First-principles data

[RPBE] asymmetric (-5 -3 4)/(-3 2 1) grain boundary (misorientation 31°) in θ-CuAl2 decorated with O interstitials, rank 2 among 88 sites, lowest MLIP energy first, solute density 0.91 nm⁻² (remark: not checked against measurements): E(segregated) − E(most stable site in bulk CuAl2) = -0.04 eV